We ran PBE+D3(BJ) on neutral Mo on the Ta site (Mo_{Ta}) in TaMoS₃Se (P3m1, no. 156) (24-atom host supercell) (remark: doubtful) and found that its density of states within about 0.4 eV of the Fermi level is 0.297 states/eV per atom.
We ran BLYP on a neutral missing Si atom (v_{Si}) in GeSi₂C₂Sn (I4̄m2, no. 119) (30-atom host supercell) and found that its density of states within about 0.4 eV of the Fermi level is 0.175 states/eV per atom.
We ran r2SCAN on a neutral Mo-on-Ag antisite in Mo3Ag (P2/m) (24-atom cell) and found that its density of states within about 0.4 eV of the Fermi level is 0.676 states/eV per atom.
We ran PBEsol on a neutral O interstitial in Hf2Ge (I4/mcm) (24-atom cell) and found that its density of states within about 0.4 eV of the Fermi level is 0.430 states/eV per atom.
We ran optB86b-vdW on tantalum manganese sulfide (Ta₄MnS₈) (P6₃/mmc, no. 194) (remark: doubtful) and found that its density of states within about 0.4 eV of the Fermi level is 0.363 states/eV per atom and its spin polarisation near the Fermi level is 26.01 %.
When Cl on the O site (Cl_{O}) (next to 1 W) in potassium titanium tungsten oxide (K₂TiWO₆) (Amm2, no. 38) (1 out of 18) is calculated with PBEsol, the density of states within about 0.4 eV of the Fermi level is 0.037 states/eV per atom.
We ran LDA on a neutral missing vanadium atom (Va_{V}) in molybdenum vanadium sulfide (MoVS₄) (P6̄m2, no. 187) (24-atom host supercell) and found that its density of states within about 0.4 eV of the Fermi level is 0.303 states/eV per atom.
We ran LDA on lithium silver tantalum telluride (LiAgTa₂Te₆) (C2/m, no. 12) and found that its density of states within about 0.4 eV of the Fermi level is 0.233 states/eV per atom.